Calculated properties

## NbNi2Si3 (P-4m2), with the lattice vectors of VNi2Si3
HISS results
remark: without LO-TO splitting
highest-frequency Γ mode without LO–TO splitting: 433 cm⁻¹